Simulation summary

Crystal, Space group, System, Theory, Néel temperature from linear-response theory [K]
lutetium manganese boride LuMn₂B₂, "I4/mmm, No. 139", transition: Néel, "PBE linear response, Monte Carlo", 827